At the PBEsol on r²SCAN+rVV10 geometries level, a substrate-free Hf0.5Zr0.5O2 film 5 cation layers thick, cut parallel to the (111) plane of the non-polar Pbcn crystal (1 HF adsorbed on each side of the slab per 48 Å² cell, Hf and Zr on alternating planes, indexed to a 4.9 × 5.7 × 5.2 Å bulk cell) (remark: not checked against measurements; it may have no barrier to the lower form; only metastable) shows a surface formation energy (mean of both faces, relative to the crystal and free HF at 0 K) of 0.52 J/m² and a formation energy relative to monoclinic P21/c bulk and gas-phase HF at 0 K of 304.4 meV per cation.